Simulation summary

Os(0001) on HfN(110) (rock salt structure) was studied in r2SCAN+rVV10, where its work of separation W$_{sep}$ equals 4.08 J m⁻², its adhesion energy W$_{ad}$ (capped at twice the metal's surface energy) equals 4.08 J m⁻², its wetting angle θ equals 83.1 degrees and its metal–substrate distance equals 2.34 Å.

Within r2SCAN+rVV10, a film of LiF(100) on ZnGa$_{2}$O$_{4}$(110) is found to have a work of separation W$_{sep}$ of 0.555 J m⁻², a minimum atom–atom distance between film and substrate of 1.87 Å and an interface dipole of -1.51 eV.

a film of Ir(100) on TiC(100) was studied in r2SCAN+rVV10, where its work of separation W$_{sep}$ equals 4.03 J m⁻², its minimum atom–atom distance between film and substrate equals 2.10 Å and its work function difference (Ir minus TiC) equals 1.12 eV.

Fm-3m Ca(100) on Fm-3m TaC(100) was studied in r2SCAN+rVV10, where its work of separation W$_{sep}$ equals 1.40 J m⁻², its minimum atom–atom distance between film and substrate equals 2.54 Å and its work function difference (Ca minus TaC) equals -0.736 eV.

Within r2SCAN+rVV10, Fm-3m RbCl(110) on P-4m2 HgCdTe2(100) [zincblende (110)], fit 2 is found to have a work of separation W$_{sep}$ of 0.456 J m⁻², a minimum atom–atom distance between film and substrate of 2.70 Å and an interface dipole of -1.51 eV.

Within r2SCAN+rVV10, a film of Mo(100) on Nb$_{2}$Se$_{3}$(10$\bar{1}$) is found to have a work of separation W$_{sep}$ of 2.21 J m⁻², a minimum atom–atom distance between film and substrate of 2.47 Å and a work function difference (Mo minus Nb$_{2}$Se$_{3}$) of -0.983 eV.

Within r2SCAN+rVV10, Ir(001) in contact with Ta$_{2}$O$_{5}$(111) (B-type pentoxide structure) (remark: this method failed a lab check: a work of adhesion's change between two substrates) is found to have a work of separation W$_{sep}$ of 1.27 J m⁻², an adhesion energy W$_{ad}$ (capped at twice the metal's surface energy) of 1.27 J m⁻² and a wetting angle θ of 130 degrees.

Within r2SCAN+rVV10, a film of RbCl(100) on AgGaTe$_{2}$(101) is found to have a work of separation W$_{sep}$ of 0.185 J m⁻², a minimum atom–atom distance between film and substrate of 2.69 Å and an interface dipole of -0.712 eV.

Within r2SCAN+rVV10, a film of NaBr(100) on ThOTe(001), fit 2 is found to have a work of separation W$_{sep}$ of 0.189 J m⁻², a minimum atom–atom distance between film and substrate of 3.50 Å and an interface dipole of -0.0346 eV.

Within r2SCAN+rVV10, a film of Ru(10$\bar{1}$0) on ScAl$_{3}$(100) is found to have a work of separation W$_{sep}$ of 4.46 J m⁻², a minimum atom–atom distance between film and substrate of 2.34 Å and a work function difference (Ru minus ScAl$_{3}$) of 0.414 eV.

Within r2SCAN+rVV10, a film of CaF$_{2}$(111) on RbDyO$_{2}$(0001), fit 2 is found to have a work of separation W$_{sep}$ of 0.130 J m⁻², a minimum atom–atom distance between film and substrate of 3.16 Å and an interface dipole of 0.145 eV.

Within r2SCAN+rVV10, a film of Pt(111) on GaS(0001), fit 2 (remark: this method failed a lab check: work of separation) is found to have a work of separation W$_{sep}$ of 0.787 J m⁻².

Within r2SCAN+rVV10, P42/mnm IrO2(110) on I4/mmm In(001) is found to have a work of separation W$_{sep}$ of 2.67 J m⁻², a minimum atom–atom distance between film and substrate of 2.18 Å and a work function difference (IrO$_{2}$ minus In) of 2.19 eV.

Within r2SCAN+rVV10, a film of MgMoO$_{4}$(110) on cubic CdS(110) is found to have a work of separation W$_{sep}$ of 0.386 J m⁻², a minimum atom–atom distance between film and substrate of 2.34 Å and an interface dipole of -0.606 eV.

Within r2SCAN+rVV10, Fm-3m NaCl(100) on Pnma Ca2GeO4(100) is found to have a work of separation W$_{sep}$ of 0.567 J m⁻², a minimum atom–atom distance between film and substrate of 2.36 Å and an interface dipole of 1.46 eV.

a film of monoclinic HfO$_{2}$(11$\bar{1}$) on Rb$_{2}$PtS$_{2}$(013) was studied in r2SCAN+rVV10, where its work of separation W$_{sep}$ equals 0.854 J m⁻², its minimum atom–atom distance between film and substrate equals 2.67 Å and its interface dipole equals 1.42 eV.

Cmcm ZrSi(001) on P4/mmm MnPt(110) was studied in r2SCAN+rVV10, where its work of separation W$_{sep}$ equals 3.25 J m⁻², its minimum atom–atom distance between film and substrate equals 2.35 Å and its work function difference (ZrSi minus MnPt) equals -0.880 eV.

Within r2SCAN+rVV10, P63/mmc Nb2AlC(10-10) on R-3m BaSiF6(11-20) (remark: this method failed a lab check: work of separation) is found to have a work of separation W$_{sep}$ of 0.308 J m⁻².

Within r2SCAN+rVV10, a film of CoAl(110) on CaO(100) (remark: this method failed a lab check: work of separation) is found to have a work of separation W$_{sep}$ of 0.788 J m⁻².

Within r2SCAN+rVV10, P6/mmm TaB2(0001) on 4H SiC(0001)A (remark: this method failed a lab check: work of separation) is found to have a work of separation W$_{sep}$ of 5.48 J m⁻².

Within r2SCAN+rVV10, a film of MgGeAs$_{2}$(100) on Ba$_{2}$TiO$_{4}$(010) is found to have a work of separation W$_{sep}$ of 0.981 J m⁻², a minimum atom–atom distance between film and substrate of 1.81 Å and an interface dipole of 2.03 eV.

a film of cubic CdSe(110) on AgGaSe$_{2}$(101) was studied in r2SCAN+rVV10, where its work of separation W$_{sep}$ equals 0.377 J m⁻², its minimum atom–atom distance between film and substrate equals 2.53 Å and its interface dipole equals 0.217 eV.

Within r2SCAN+rVV10, a film of CaI$_{2}$(0001) on Ba$_{2}$Bi$_{2}$O$_{5}$(10$\bar{1}$) is found to have a work of separation W$_{sep}$ of 0.217 J m⁻², a minimum atom–atom distance between film and substrate of 3.32 Å and an interface dipole of 0.0107 eV.

a film of Nb$_{3}$Al$_{2}$C(110) on tetragonal BaTiO$_{3}$(110) was studied in r2SCAN+rVV10 (remark: this method failed a lab check: work of separation), where its work of separation W$_{sep}$ equals 1.74 J m⁻².

a film of ThN(111) on Mo$_{2}$N(001), fit 3 was studied in r2SCAN+rVV10, where its work of separation W$_{sep}$ equals 3.42 J m⁻², its minimum atom–atom distance between film and substrate equals 2.53 Å and its work function difference (ThN minus Mo$_{2}$N) equals -0.0626 eV.

Within r2SCAN+rVV10, a film of RbF(100) on La$_{2}$Si$_{2}$O$_{7}$(001) is found to have a work of separation W$_{sep}$ of 0.630 J m⁻², a minimum atom–atom distance between film and substrate of 2.29 Å and an interface dipole of -0.878 eV.

a film of AlNbO$_{4}$(001) on CaMg$_{2}$As$_{2}$(0001) was studied in r2SCAN+rVV10, where its work of separation W$_{sep}$ equals 0.799 J m⁻², its minimum atom–atom distance between film and substrate equals 2.02 Å and its interface dipole equals 0.132 eV.

Within r2SCAN+rVV10, R-3m RbLuO2(0001) on R-3m RbTmO2(0001), fit 2 is found to have a work of separation W$_{sep}$ of 1.63 J m⁻², a minimum atom–atom distance between film and substrate of 2.88 Å and an interface dipole of -0.0624 eV.

F-43m CdS(110) on F-43m GaSb(110) was studied in r2SCAN+rVV10, where its work of separation W$_{sep}$ equals 1.19 J m⁻², its minimum atom–atom distance between film and substrate equals 2.36 Å and its interface dipole equals 0.197 eV.

Hf(0001) on MgO(110) (rock salt structure) was studied in r2SCAN+rVV10 (remark: this method failed a lab check: a work of adhesion's change between two substrates), where its work of separation W$_{sep}$ equals 2.46 J m⁻², its adhesion energy W$_{ad}$ (capped at twice the metal's surface energy) equals 2.46 J m⁻² and its wetting angle θ equals 82.3 degrees.

Within r2SCAN+rVV10, a film of K$_{2}$O(111) on Sm$_{2}$O$_{2}$Se(01$\bar{1}$1) is found to have a work of separation W$_{sep}$ of 0.253 J m⁻², a minimum atom–atom distance between film and substrate of 2.81 Å and an interface dipole of -0.708 eV.

a film of Ru(0001) on B$_{6}$O(0001) was studied in r2SCAN+rVV10 (remark: this method failed a lab check: work of separation), where its work of separation W$_{sep}$ equals 4.90 J m⁻².